Computed values

ωB97M-V/C-PCM//B3LYP-D4 gives the aqueous cleavage of the In-O bond of In(OH)2(H2O)-OZn(OH)(H2O)2 (a cluster model of an oxide of In, Ga, Zn or Sn, such as IGZO or ITO) by oxalic acid (plus 3 explicit H2O, etchant conc. 1 M, route beginning with attachment of the incoming group to the metal) (remark: this method missed its lab check; a structure keeps a stray imaginary mode; includes the metal's uptake of water; the metal may hold too few waters; forms with a further bridge, which can be much lower, were left out) a Gibbs energy of the product complex relative to the separated reactants (25 °C) of -106.3 kJ/mol.
LC-ωPBE-D3(BJ)/SMD//B3LYP-D4 gives the aqueous cleavage of the Si-Si bond of SiH2(OH)-SiH3 (a cluster model of silicon) by OH⁻ with N(CH3)4⁺ (3 further explicit waters, etchant at 1 mol/L, its parts already together, associative path) (remark: this method missed its lab check) a Gibbs energy of the product complex relative to the separated reactants (25 °C) of -103.2 kJ/mol.
r2SCAN-D4/SMD//B3LYP-D4 gives the aqueous TaO(OH)₂-OTaO(OH)₂ + HF + H₃O⁺ reaction (Ta–O cleavage, Ta₂O₅ cluster model) (pathway with the new ligand coordinating to the metal first, 3 additional explicit waters, preformed etchant complex at 1 mol/L) (remark: this method missed its lab check; includes the metal's uptake of water; the metal may hold too few waters; forms with a further bridge, which can be much lower, were left out) a Gibbs energy of the product complex relative to the separated reactants (25 °C) of -118.7 kJ/mol.
r2SCAN-D4/SMD//B3LYP-D4 predicts that aqueous-phase Si–C bond cleavage by H2O in SiF₃-CH(SiH₃)₂ (SiC or SiCO cluster model) (model with 3 extra explicit waters, reacting associatively in pure water) (remark: this method missed its lab check; a structure keeps a stray imaginary mode) has a Gibbs energy of the product complex relative to the separated reactants (25 °C) of -63.1 kJ/mol.
ωB97M-V/SMD//B3LYP-D4 gives the cleavage of the Nb–O bond by aqueous OH⁻ in the NbO(OH)₂-ONbO(OH)₂ cluster model of Nb₂O₅ (3 extra explicit H2O, [etchant] = 1 M, hydrolysis pathway) (remark: this method missed its lab check; includes the metal's uptake of water; the metal may hold too few waters; forms with a further bridge, which can be much lower, were left out) a Gibbs energy of the product complex relative to the separated reactants (25 °C) of -57.7 kJ/mol.
PBE0-D3(BJ)/SMD//B3LYP-D4 gives the aqueous cleavage of the Si-Si bond of SiF-Si at a corner of a ten-atom cage cut from silicon and capped with H, as on a (111) face (a cluster model of silicon) by F⁻ with NH4⁺ (1 M pre-complexed etchant, +3 explicit H2O, associative route) (remark: this method missed its lab check) a Gibbs energy of the product complex relative to the separated reactants (25 °C) of -36.4 kJ/mol.
PBE0-D3(BJ)/SMD//B3LYP-D4 gives the aqueous reaction of the OH⁻ ion with B(OH)₂-OSi(OH)₃ (a model cluster for borosilicate glass) that breaks the B–O bond (1 M etchant, 6 more waters treated explicitly, associative channel) (remark: this method missed its lab check) a Gibbs energy of the product complex relative to the separated reactants (25 °C) of -22.8 kJ/mol.
ωB97M-V/SMD//B3LYP-D4 predicts that the aqueous cleavage of the Ga-O bond of Ga(OH)2(H2O)-OZn(OH)(H2O)2 (a cluster model of an oxide of In, Ga, Zn or Sn, such as IGZO or ITO) by HF2⁻ (3 further explicit waters, etchant at 1 mol/L, a path on which the metal first binds the new group) (remark: this method missed its lab check; includes the metal's uptake of water; the metal may hold too few waters; forms with a further bridge, which can be much lower, were left out) has a Gibbs energy of the product complex relative to the separated reactants (25 °C) of -12.7 kJ/mol.
ωB97M-V/C-PCM//B3LYP-D4 predicts that the aqueous cleavage of the B-O bond of B(OH)2-OSi(OH)3 (a cluster model of borosilicate glass) by HF (6 further explicit waters, etchant at 1 mol/L, associative path) (remark: this method missed its lab check) has a Gibbs energy of the product complex relative to the separated reactants (25 °C) of 15.3 kJ/mol.
ωB97M-V/SMD//B3LYP-D4 gives the aqueous cleavage of the Si-Si bond of Si(NH2)3-SiH3 (a cluster model of silicon-rich nitride) by F⁻ (1 M etchant, 3 more waters treated explicitly, associative channel) (remark: this method missed its lab check) a Gibbs energy of the product complex relative to the separated reactants (25 °C) of -72.0 kJ/mol.
PBE0-D3(BJ)/SMD//B3LYP-D4 predicts that the cleavage of the Ge–O bond of the germanium silicate cluster model GeF₃-OSi(OH)₃ by HF₂⁻ in water (1 M etchant, 3 more waters treated explicitly, associative channel) (remark: this method missed its lab check) has a Gibbs energy of the product complex relative to the separated reactants (25 °C) of -87.7 kJ/mol.
LC-ωPBE-D3(BJ)/SMD//B3LYP-D4 predicts that the aqueous Ga(OH)F(H₂O)-OGa(OH)₂(H₂O) + HF + H₃O⁺ reaction (Ga–O cleavage, Ga₂O₃ cluster model) (pathway with the new ligand coordinating to the metal first, 3 additional explicit waters, preformed etchant complex at 1 mol/L) (remark: this method missed its lab check; includes the metal's uptake of water; the metal may hold too few waters; forms with a further bridge, which can be much lower, were left out) has a Gibbs energy of the product complex relative to the separated reactants (25 °C) of -50.5 kJ/mol.